Computed values

r2SCAN with HSE06 band edges run on BaO₃Sr₂ (No. 164), lithium on the strontium site, in the growth limit that most favours this defect (remark: further charges may be stable) finished: defect formation energy with E_F halfway between the VBM and CBM = 0.77 eV
r2SCAN with HSE06 band edges run on BiSc(BO3)2 (R-3), Sn on Bi's site, in the growth that favours it most finished: defect formation energy with E_F halfway between the VBM and CBM = 1.30 eV
r2SCAN+rVV10 with HSE06 band edges run on HgZnTe2 (P-4m2), Zn on Hg's site, in the growth that favours it most finished: defect formation energy with E_F halfway between the VBM and CBM = 0.00 eV
r2SCAN+rVV10 with HSE06 band edges run on GePdS₃ (No. 12), palladium vacancy, in the growth limit that most favours this defect finished: defect formation energy with E_F halfway between the VBM and CBM = 1.91 eV
r2SCAN+rVV10 with HSE06 band edges run on Te (R-3), O on Te's site, in the growth that favours it most (remark: further charges may be stable) finished: defect formation energy with E_F halfway between the VBM and CBM = 1.26 eV
r2SCAN+rVV10 with HSE06 band edges run on Hg₃S₄Zn (No. 215), zinc on the mercury site, in the growth limit that most favours this defect finished: defect formation energy with E_F halfway between the VBM and CBM = -0.02 eV
r2SCAN with HSE06 band edges run on CuN₂P (No. 122), zinc on the copper site, μ_i fixed by the host's decomposition phases finished: defect formation energy with E_F halfway between the VBM and CBM = 1.44 eV
r2SCAN with HSE06 band edges run on Mg6ZrO8 (Fm-3m), Co on Zr's site, in the growth that favours it most (remark: The perfect crystal gains by a distortion that a defect or a carrier set off in another calculation, so it is probably unstable at 0 K, and these numbers are for the undistorted form; Its formation energy is below zero at every Fermi level, so either the crystal takes up this defect in bulk, or a competing phase that would limit it isn't listed) finished: defect formation energy with E_F halfway between the VBM and CBM = -2.22 eV